Computed values

Compound & Symmetry & Theory & Result \\
\hline
Mg2Rh3Sb & #164 & r²SCAN & heat of formation -0.64 eV atom⁻¹ \\
Ti5Si & R32 & r²SCAN & K0 129 GPa \\